First-principles data

anatase TiO$_{2}$, Co-for-Ti substitution, spin magnetic moments of 2 and 1 μB in charge states +1 and 0, respectively
functional: r2SCAN
remark: the same atoms are lower as another defect; such energies were too low in their lab check
vertical emission energy for radiative electron capture at charge state +1: 1.23 eV

P42/nmc tetragonal Hf$_{0.25}$Zr$_{0.75}$O$_{2}$, Al on 6.25% of cation sites, compensating O vacancies on 1.56% of O sites, zero stress, one Zr$_{23}$Hf$_{7}$Al$_{2}$O$_{63}$ special quasirandom structure (SQS)
functional: HSE06
remark: not checked against measurements
min(a$_{pc}$, b$_{pc}$, c$_{pc}$): 5.057 angstrom
intermediate pseudocubic lattice constant: 5.057 angstrom
max(a$_{pc}$, b$_{pc}$, c$_{pc}$): 5.197 angstrom

HfN (Fm$\bar{3}$m), vacancy-mediated Rh diffusion, occupying the N lattice site, associated with a missing N atom
functional: optB86b-vdW on r2SCAN geometries
remark: the same calculation in r2SCAN missed its lab check
Q at fixed vacancy concentration: 3.29 eV

alpha-Al$_{2}$O$_{3}$, defect pair of an Y-for-Al substitution and a Ca-for-Al substitution, charge 0, spin 1/2, about C1 symmetry, nucleus: Y with 8 O at 2.07 to 3.00 Å, part of the defect, 4.13 Å from the atom with the most spin
functional: DD-PBE0 on HSE06 geometries
remark: the isotropic part lacks core polarization
A$_{iso}$(⁸⁹Y): -11.9 MHz
Y-89 axial HFCC b (A∥ = a$_{iso}$ + 2b): -3.68 MHz

6-layer WSe$_{2}$ with AbA BcB CaC AbA CaC AbA stacking, anion positions in capital letters, lowest atomic plane first
functional: r2SCAN+rVV10
remark: not checked against measurements
VBM weight on layer 6 from the bottom: 5 %
conduction-band minimum (CBM) located 0.56 of the way from Γ to K, measured from the upper-surface vacuum level: -3.882 eV
layer-resolved CBM weight (layer 1, numbered bottom to top): 20 %
layer-resolved CBM weight (layer 2, numbered bottom to top): 34 %
layer-resolved CBM weight (layer 3, numbered bottom to top): 25 %
layer-resolved CBM weight (layer 4, numbered bottom to top): 12 %

amorphous InGaZnO_x (In/Ga/Zn molar ratio 2/3/1), O atom (bonded to 2 In and 1 Ga; 3.23 Å from the defect) at an O vacancy (charge +2; the missing O was bonded to 2 In and 2 Ga; nearest metals Ga at 2.1 Å, In at 2.3 Å, Ga at 2.4 Å, In at 2.7 Å and Ga at 3.3 Å)
functional: HSE06 on r2SCAN geometries
remark: such values missed their lab check; a learned potential made the glass
¹⁷O quadrupolar coupling constant C_Q: 4.07 MHz

4-layer GaSe in the AbbA-BaaB-AccA-CaaC stacking order, anion positions in capital letters, lowest atomic plane first
functional: r2SCAN+rVV10
remark: not checked against measurements
binding energy per pair of adjacent layers: 15.03 meV/Å²
electrostatic potential of the top vacuum region relative to the bottom one: -18.0 mV
out-of-plane polarization P_2D (positive upward): -0.159 pC/m

Ni$_{2}$Si (Pnma), migration of the Mn interstitial, lattice constants ordered as b < a < c
functional: r2SCAN
Q$_{B}$(Mn, TS) from Bader charge analysis: 0.35 e
magnetic moment of Mn at the transition state: 2.84 Bohr magnetons
relaxation volume at the saddle point: 21.1 Å³
shortest Mn–Ni separation in the transition-state geometry: 2.15 angstrom
shortest Mn–Si separation in the transition-state geometry: 2.15 angstrom

gaseous Nb(SiMe3)Cl3, name: trichloro(trimethylsilyl)niobium
functional: ωB97M-V//ωB97X-D3(BJ)
remark: not checked against measurements; a ground state's spin is unsure
adiabatic ionization energy: 7.20 eV

Ga_i near the a-Al$_{2}$O$_{3}$/a-InGa$_{3}$Zn$_{2}$O$_{8}$ interface, host a-Al$_{2}$O$_{3}$, depth from interface 2: 5.2 Å, bonded neighbors: 4 O at q = +3, 1 O at q = +1
functional: HSE06
remark: one site in one model; this method missed its lab check
A$_{iso}$(69Ga) of the atom with the highest spin population, q = +2: 5953.6 MHz

hydroxylated (001) face of monoclinic-phase ZrO$_{2}$ bearing 7.5 bridging OH groups per square nanometer, surface Zr atom (bonded to 6 O, and to N of the adsorbate; 1.0 Å below the adsorbate-free surface's top heavy atom) beside the adsorbed product of the step O-H* + Hf(NMe2)4 → O-Hf(NMe2)3* + HNMe2, adsorbed at an areal density of 0.93/nm²
functional: PBEsol ΔSCF on r2SCAN+rVV10 geometries
remark: its lab check passed, but had no case like this; the product may have lower forms; less sure for a transition metal in a compound
Zr 3d5/2 binding energy shift relative to the substrate peak: -0.15 eV

reaction Si$_{2}$H$_{6}$(a) + Cl(a) → SiH$_{3}$SiH$_{2}$(a) + HCl(a) on Si-terminated (112) tetragonal MoSi$_{2}$ precovered to 4.8 Cl per nm², surface cell area 1.24 nm²
functional: optB88-vdW//rev-vdW-DF2
remark: the same calculation in rev-vdW-DF2 missed its lab check on clean surfaces' barriers; the surface itself rearranges; the layer rearranges into a higher form than its reference, and a lower one may exist
E$_{act}$ vs. separately adsorbed reactants: 1.35 eV
reverse activation energy relative to the separately adsorbed products: 0.75 eV
TS energy shift, covered minus clean surface, gas-referenced: 0.42 eV

α-cristobalite SiO2(101) with 4.9 single silanols per nm², reaction O-SiH(OH)2* + H2O → O-Si(OH)3* + H2 (co-reactant's ligand exchange; following O-H* + SiH(NMe2)3 → O-SiH(NMe2)2* + HNMe2 and then O-SiH(NMe2)2* + H2O → O-SiH(NMe2)(OH)* + HNMe2 and then O-SiH(NMe2)(OH)* + H2O → O-SiH(OH)2* + HNMe2; the grafted Si is bonded to one O of the surface), 1.63 nm² cell
functional: r2SCAN+rVV10
energy of the slab's highest occupied state with respect to vacuum prior to reaction: -8.21 eV
pre-reaction slab LUMO (vs. vacuum): -1.48 eV
μ$_{z}$(TS) − μ$_{z}$(initial surface) per cell with z pointing out of the surface: -0.13 e Å

Zn$_{2}$SnO$_{4}$ (P$_{4122}$) with In at 3.12% of the Zn positions and a dopant density of 7.7×10^20 cm^-3, periodic supercell, dopant charge state q = 0, site next to 6 O, undoped r2SCAN cell parameters, site point group 2, SOC not included
functional: TASK on r2SCAN geometries
remark: not checked against measurements; another form is close in energy, and other methods may prefer it
doping-induced valence band edge shift (aligned at the host cores): -0.026 eV
spectral weight retained by the valence band edge: 95 %
In character of the VBM: 0.0 %
doping-induced conduction band edge shift (aligned at the host cores): -0.095 eV
unfolded weight at the conduction band edge E$_{c}$: 99 %
indium character of the conduction band edge: 1.7 %

amorphous Si$_{3}$N$_{4}$ with surface concentrations [F] = 4.3 nm⁻² and [NH] = 4.3 nm⁻², etch step (*N)SiF3 + CHF3(g) → *N(CHF2) + SiF4(g) (CHF3 breaking the last Si-N back bond; once the site has reacted with 2 HF), at the silicon atom originally bound to fluorine at 1.57, 1.58 and 1.58 Å and to nitrogen at 1.67 Å, with the 1.67 Å bond being cleaved, 1.16 nm² slab model
functional: r2SCAN+rVV10
remark: its edge-sharing tetrahedra may be unusually reactive; one patch of a glass that a learned potential made; one site of one small amorphous model; the surface is metastable, as it has a lower form
ZPE(separated products) − ZPE(separated reactants): 0.00 eV

InGaZnO4 (R3m) with Lu on 11.1% of the Ga sites (1.4×10²¹ cm⁻³), crystal with Ga and Zn in separate layers, periodic array of neutral dopants, at the undoped r2SCAN lattice, no spin-orbit coupling
functional: r2SCAN
remark: not checked against measurements
doping-induced valence band edge shift (aligned at the host cores): 0.011 eV
spectral weight retained by the valence band edge: 98 %
Lu character of the VBM: 0.3 %
doping-induced conduction band edge shift (aligned at the host cores): 0.114 eV
unfolded weight at the conduction band edge E$_{c}$: 96 %
lutetium character of the conduction band edge: 1.5 %

bare CoSi2(111), ending in a Si-Co-Si trilayer, ordered monolayer of the amine C4H11N (R-NH2 → RNH2*, R = butyl), packing density 4.1 molecules/nm², 2 per supercell
functional: r2SCAN+rVV10 on rev-vdW-DF2 geometries
remark: not checked against measurements; not every molecule is bonded to the surface
average reaction energy per adsorbate (uncoated surface and gas as reference, negative = favourable): -1.14 eV

amorphous indium-zinc oxide (5:1 In:Zn), In atom (bonded to 6 O at 2.07 to 2.31 Å), quenched structure 3, no defects
functional: r2SCAN
remark: such values missed their lab check, which had only other elements; a learned potential made the glass
¹¹⁵In quadrupolar coupling constant C_Q: -238 MHz
η (EFG): 0.64

Cu occupying Ni sites at a symmetric tilt boundary in CsCl-type NiAl (Σ = 5, boundary plane (210), tilt axis [001]), 1.36 at/nm² of solute
functional: LAK + Landauer transport
remark: the same calculation in r2SCAN missed its lab check on pure metals' clean boundaries; may not be converged
added area-specific resistance vs. the undoped boundary: 0.031 fΩ m²
RA product: 0.882 fΩ m²
mean probability of electron backscattering at the interface: 47.2 %
specific Landauer conductance (per unit area): 0.5353 ×10¹⁵ S/m²

C (Fd$\bar{3}$m), substitutional Tc, spin magnetic moments of 1 and 0 μB in charge states 0 and -1, respectively
functional: HSE06
(-1/0) charge transition level above the VBM: 2.97 eV
(-1/0) charge transition level below the CBM: 2.32 eV

TaB$_{2}$ (P6/mmm), vacancy-mediated W diffusion, occupying the Ta lattice site, associated with a missing Ta atom
functional: RPBE on r2SCAN geometries
remark: not checked against measurements
vacancy–solute binding energy, positive for attraction: 0.12 eV

TaAs (I41md), free-standing 1.17 nm thick (001) film, 8 atomic layers, unlike faces with the top one Ta-terminated, with 8.4 H atoms/nm² adsorbed in an ordered layer on the top face, 300 K, current along the more conductive in-plane <100> axis
functional: RPBE on rescaled r2SCAN geometries
remark: not checked against measurements
width-normalised ballistic conductance for a chemical potential shift of -0.2 eV: 7.97 G₀/nm
width-normalised ballistic conductance for a chemical potential shift of -0.1 eV: 8.10 G₀/nm
width-normalised ballistic conductance for a chemical potential shift of +0.1 eV: 5.26 G₀/nm
width-normalised ballistic conductance for a chemical potential shift of +0.2 eV: 4.30 G₀/nm

gaseous SnCl2(NEtMe), name: dichloro(ethylmethylamido)tin
functional: G0W0@ωB97X-D3(BJ)//ωB97X-D3(BJ)
remark: not checked against measurements
IE of occupied level 7, numbered from the top with degenerate levels merged: 11.4 eV
IE of occupied level 8, numbered from the top with degenerate levels merged: 11.9 eV
IE of occupied level 9, numbered from the top with degenerate levels merged: 12.1 eV
IE of occupied level 10, numbered from the top with degenerate levels merged: 12.4 eV
IE of occupied level 11, numbered from the top with degenerate levels merged: 13.5 eV
IE of occupied level 12, numbered from the top with degenerate levels merged: 14.0 eV

Ta substituting for Sc at the Σ3 (112)[1-10] symmetric tilt grain boundary in L12 Al3Sc, substituting on the most open Sc site, one solute atom per 1.64 nm²
functional: r2SCAN
remark: not checked against measurements
E$_{seg}$ vs. substitutional solute in bulk Al$_{3}$Sc (E$_{seg}$ < 0: segregation favored): -0.07 eV

gas-phase reaction Rh(Me-amd)(CO)$_{2}$ + CH$_{3}$ → Rh(CH$_{3}$NC(CH$_{3}$)NCH$_{2}$)(CO)$_{2}$ + CH$_{4}$, Me-amd: N,N'-dimethylacetamidinate
functional: r2SCAN-D4//ωB97X-D3(BJ)
remark: the same calculation in ωB97M-V missed its lab check on activation energies
Δ‡H at 298 K (doublet PES, referenced to separated reactants): 12.7 kJ mol⁻¹

phosphorus-substituted GaN in the wurtzite structure at an anion-site concentration of 2.08%, mechanically free, Ga$_{48}$PN$_{47}$ cell, lowest of the unconstrained pathways found for reversing the polarization of 48 formula units
functional: PBEsol
remark: not checked against measurements
ΔE$_{sw}$ (switching barrier): 109.8 meV per formula unit

one Cr atom on free-standing monolayer 1H-MoS2 with two S vacancies, one in each face and as close as they can be, at 2% biaxial tension
functional: rev-vdW-DF2 on r2SCAN+rVV10 geometries
remark: the same calculation in r2SCAN+rVV10 missed its lab check; the top is a crossing of two electronic states
E$_{TS}$ (through-sheet penetration, free atom = 0): -1.34 eV
energy at the through-sheet saddle point with respect to an adatom on the defect-free sheet: 0.11 eV

diamond-cubic Ge (Fd-3m), Nb on Ge's site, neutral, 1 unpaired electron, Nb relaxed off the site, like an interstitial beside a vacancy, 1e20 defects/cm³
functional: HSE06 (partly with r2SCAN force constants) + T-matrix and Boltzmann transport
remark: the same calculation in r2SCAN missed its lab check; leaves out scattering by the defect's spin or reorientation; rough, as its electronic state depends on the k-points
phonon thermal conductivity at 200 K: 42.0 W m⁻¹ K⁻¹
phonon thermal conductivity at 400 K: 24.6 W m⁻¹ K⁻¹
phonon thermal conductivity at 600 K: 18.0 W m⁻¹ K⁻¹

S adsorbed on Al/Co-terminated CoAl(110), 1.5 sulfur atoms per square nanometre, energetically most favourable site
functional: rev-vdW-DF2
maximum host-atom displacement: 0.11 angstrom
host strain energy E$_{strain}$: 0.10 eV

a bilayer of α-In2Se3-type In2S3 (fourfold side down) on α-In2Se3-type In2S3 (fourfold side up) in AcBbA BcCaB stacking, at -4% biaxial strain, sites lettered from the bottom, anions in capitals
functional: optB86b-vdW
remark: not checked against measurements; a layer's own planes slip at some shifts, so it may keep its form only by symmetry
interlayer distance between facing atomic planes: 3.012 angstrom
electrostatic potential of the top vacuum region relative to the bottom one: -4.7 mV
interlayer shear mode frequency in the rigid-layer approximation: 13.3 cm⁻¹
layer-breathing mode (LBM) frequency for rigid layers: 25.2 cm⁻¹
atom-averaged electrostatic potential of the upper layer minus that of the lower layer: -5.2 mV

amorphous gallium-zinc oxide (1:1 Ga:Zn), O atom (neighbours Ga at 1.80 Å (which has 4 O), Zn at 1.91 Å (4 O), Zn at 1.91 Å (4 O); 3.32 Å from the defect) at an O vacancy (charge +2; the missing O was bonded to 1 Ga and 2 Zn; nearest metals Zn at 2.5 Å, Zn at 2.5 Å, Ga at 2.8 Å, Ga at 3.1 Å and Ga at 3.4 Å), convolved with a 1 eV broadening function, energies calibrated on the observed peak of ZnO
functional: r2SCAN with a full core hole
remark: not checked against measurements; a learned potential made the glass; includes a lasting rearrangement of the glass
X-ray absorption cross-section σ at O K-edge peak 1 of 3: 1.18 Mb
O K-edge absorption cross section at the 2nd of 3 peaks: 0.84 Mb
oxygen K-edge X-ray absorption cross section at peak 3 of 3: 0.40 Mb

IrSi (Pnma), migration of the Rh interstitial, lattice constants ordered as b < a < c
functional: r2SCAN
Q$_{B}$(Rh, TS) from Bader charge analysis: -0.68 e
magnetic moment of Rh at the transition state: 0 Bohr magnetons
relaxation volume at the saddle point: 17.2 Å³
shortest Rh–Si separation in the transition-state geometry: 2.24 angstrom
shortest Rh–Ir separation in the transition-state geometry: 2.56 angstrom